DFT results

compound & system & method & ⟨d(Si–Si)⟩ over 3 Si neighbors of the defect Si [Å] \\
\hline
4H-silicon carbide & titanium–silicon complex (Ti$_{Si}$–Si$_{C}$), 4H polytype, charge +1, C3v symmetry & RPBE at r²SCAN's lattice & 2.196 \\